First-principles data

Task: estimate the r2SCAN meta-GGA result for monoclinic Ni$_2$O(OH)$_3$ in C2/m, no. 12.
Answer: total magnetic moment per atom 0.0 μB per atom

Task: estimate the r²SCAN+U result for tetragonal Sr$_4$Fe$_2$Ru$_2$O$_{11}$ (strontium iron ruthenium oxide) in I4/mmm, no. 139.
Answer: V/N 13 Å³/atom